Calculated properties

| crystal | space group | method | mixing energy relative to Mg3Cd2HgTe6 and Zn3Cd2HgTe6 in the Cm structure [meV atom⁻¹] |
|---|---|---|---|
| MgZn2Cd2HgTe6 | Cm, No. 8 | HSE06 | 3.501 |